At the ωB97M-V//PBE0-D3(BJ) level, gaseous Co(tBu-dad)2 (tBu-dad: 1,4-di-tert-butyl-1,4-diazabutadiene) (remark: spin-contaminated) shows a spin multiplicity of the lowest-energy spin state of 2.